crystal & space group & system & method & result \\
\hline
RbScGeBr$_{6}$ & P312 & Ti$_{Sc}$, 1 out of 6 & r2SCAN meta-GGA & a-axis length 7.069 Å; lattice parameter c 7.600 Å; average distance from the impurity site to the 6 nearest atoms 2.598 Å; relative change in volume per atom -0.280 % \\
HgTl$_{2}$SnI$_{4}$(010) surface & C2/m & d$_{slab}$ = 7.0 Å & MACE-MPA-0 (machine-learned potential) & surface energy γ 0.14 J/m² \\